Simulation summary

## SrScIr4 [F-43m]
PBEsol results
lattice constant a: 7.489 Å

## WMoGeSi3 (010) surface [Amm2], 4.6 Å film
PBEsol results
average nearest-neighbor distance ⟨dNN⟩: 2.529 Å
film thickness (nucleus to nucleus): 2.901 Å
separation of the closest pair of atoms: 2.497 Å

## YAuPb [F-43m], (110) surface, 11.9 Å film
MACE-MPA-0 (machine-learned potential) results
γ_surf: 0.9 J/m2

## Ga5AlN6 (10-10) surface [P31m], 14.3 Å film
PBEsol+D3(BJ) results
E_vac − E_VBM: 5.8 eV

## Sn2Ge3S2Te3 (010) surface [Cm], 6.2 Å film
PBEsol results
EA: 4.2 eV

## Zn2AsI [P3m1]
PBEsol results
volume: 27 Å^3/atom

## InGaAl6As8 [P1]
HSE06 results
remark: doubtful: it includes the strain energy of another functional's geometry
enthalpy of mixing ΔH_mix from the Cc end members GaAl3As4 and InAl3As4: 1.708 meV/atom

## InAlO3 [C2/m], neutral oxygen vacancy (site 1 of 3), 30-atom cell
PBEsol results
largest displacement magnitude among host-lattice atoms: 0.292 Å

## zinc-blende GaP [F-43m], (110) surface, 5.8 Å film
r2SCAN results
remark: doubtful: it includes the strain energy of another functional's geometry
γ_surf: 1.0 J/m2
measured: surface energy 1.9 J/m² (zinc-blende, (110) face)

## Mg2ZnO3 [P-3m1], tin at the magnesium position, under +1.2% of biaxial strain in the (0001) plane ({111} on the underlying cubic axes), 1 in 8
LAK results
remark: doubtful: it includes the strain energy of another functional's geometry
energy of substitution: 7.6 eV

## B5N3As2 [R3m], neutral boron on the arsenic site (site 2 of 2), 40-atom cell
PBEsol results
average DOS within approximately ±0.4 eV of the Fermi level: 0.057 states/eV per atom

## Mo3S4Se2 [Cm]
LDA results
remark: doubtful: it includes the strain energy of another functional's geometry
enthalpy of formation: -1.0 eV atom⁻¹

## La2Pt3AuSn2Si2 [C2]
PBEsol results
volume: 21 Å^3/atom

## ZnSiO3 [C2/m], (100) surface, 5.9 Å film
HSE06@PBE results
calculated bandgap energy: 4.9 eV

## KYS2 [R-3m], (11-20) surface, 8.1 Å film
PBE results
EA: 2.2 eV

## Si3GeSn2 (11-20) surface [P3m1], 8.3 Å film, hydrogen-capped
PBE+D3 results
remark: doubtful: it includes the strain energy of another functional's geometry
E_surf with the bulk solid and H2 molecules as reference states: 0.302 J/m2